DFT results

BaSrHf2O6 (Cmmm) by DFT (PBEsol) => mass density 8.081 g/cc, average nearest-neighbour interatomic distance 2.201 Å, a-axis lattice constant 8.188 Å, unit cell dimension b 8.227 Å, unit-cell parameter c 4.136 Å, mean Hf-site bond distance (CN = 6) 2.067 Å
Br$_{6}$NiSi (P4/mmm, no. 123) by rev-vdW-DF2 (remark: doubtful) => spin polarization near the Fermi level -14.52 %, largest atomic spin magnetic moment 0.255 Bohr magnetons